According to SevenNet-0 (machine-learned potential), orthorhombic MgHg2S3 [Cmc21] has a G_VRH of 14.01 GPa, a Young's modulus (Voigt–Reuss–Hill average) of 38.36 GPa, an isotropic Poisson ratio (VRH) of 0.369, a polycrystalline longitudinal sound velocity of 3.475 km/s, a polycrystalline shear wave velocity of 1.581 km/s and a Debye temperature from elastic constants of 179.7 K.